Computed values

FeCoPt6 [Fm-3m], (1+1) SL
functional: MVS
density of states within about 0.4 eV of the Fermi energy: 0.872 states/eV per atom
DOS spin polarization near E_F: -60.71 %
highest spin magnetic moment among all atomic sites: 3.449 μB

NbTiWCo [P4mm]
functional: WC
density of states within about 0.4 eV of the Fermi energy: 0.926 states/eV per atom

La2Lu2SiGeO [I4mm], (1+1) SL
functional: DFT-HSE06
density of states within about 0.4 eV of the Fermi energy: 0.603 states/eV per atom

FeRhPt [I4mm]
functional: v2-sregTM
remark: not the ground state
density of states within about 0.4 eV of the Fermi energy: 1.173 states/eV per atom
DOS spin polarization near E_F: 10.16 %
highest spin magnetic moment among all atomic sites: 2.845 μB

Ta4Al3Si3 [P2/m], (1+1) SL
functional: AM05
density of states within about 0.4 eV of the Fermi energy: 0.455 states/eV per atom

HfScGa4 [Pmmm], (1+1) SL
functional: DFT-r2SCAN
density of states within about 0.4 eV of the Fermi energy: 0.293 states/eV per atom

RuWO4 [Cmmm], (1+1) SL
functional: DFT (LDA)
density of states within about 0.4 eV of the Fermi energy: 0.509 states/eV per atom

CV2 [P-3m1]
functional: HSE12s
remark: doubtful: the average over energy may be far from the value at the Fermi level itself, and can even change the other way
density of states within about 0.4 eV of the Fermi energy: 0.360 states/eV per atom

Co4Ni4N [I4/mmm], (1+1) SL
functional: DFT (LDA)
density of states within about 0.4 eV of the Fermi energy: 1.332 states/eV per atom
DOS spin polarization near E_F: -57.89 %
highest spin magnetic moment among all atomic sites: 1.176 μB

silicon ditelluride [Pa-3]
functional: DFT-r2SCAN
density of states within about 0.4 eV of the Fermi energy: 0.554 states/eV per atom

W2SiGe3 [Amm2]
functional: DFT-r2SCAN
density of states within about 0.4 eV of the Fermi energy: 0.191 states/eV per atom
Voigt–Reuss–Hill shear modulus: 168.3 GPa
E_VRH: 394.4 GPa
ν (Hill average): 0.172
longitudinal sound velocity v_l (polycrystalline): 6.050 km s⁻¹
speed of sound (shear waves, polycrystal): 3.809 km s⁻¹

MnCoFe6Pd2Ni2 [Pm], (1+1) SL
functional: HSE12
density of states within about 0.4 eV of the Fermi energy: 0.229 states/eV per atom
DOS spin polarization near E_F: -22.19 %
highest spin magnetic moment among all atomic sites: 3.809 μB